Calculated properties

DFT (r2SCAN) predicts that cubic MnRu2Ge [#225] has a net moment of 0.0 μB per atom.
DFT (r2SCAN) gives orthorhombic NbO(PO4) (niobium oxyphosphate) [#44] a net moment of 0.0 μB per atom.
DFT (r2SCAN) predicts that orthorhombic CuSeS [#29] has a net moment of 0.0 μB per atom.
DFT (r2SCAN) predicts that AcHO [Pnma] has a net moment of 0.0 μB per atom.
DFT (LDA) gives tetragonal TlLiI2 [#140] a net moment of 0.0 μB per atom.
DFT (r2SCAN) gives orthorhombic CdPdMg [#62] a net moment of 0.0 μB per atom.
r2SCAN+rVV10 gives tetragonal Cd6As [#123] a net moment of 0.0 μB per atom.
DFT (PBEsol) gives monoclinic Sc2AlO6B [#12] a net moment of 0.0 μB per atom.
DFT (PBE) gives Pd2ZrIn [Fm-3m] a net moment of 0.0 μB per atom.
DFT (r2SCAN) gives BaOsB [P4/nmm] a net moment of 0.0 μB per atom.
DFT (r2SCAN) predicts that rhombohedral GaTl2LiF6 [#166] has a net moment of 0.0 μB per atom.
r2SCAN+rVV10 gives monoclinic Pb2O(SO4) (monobasic lead sulfate) [#12] a net moment of 0.0 μB per atom.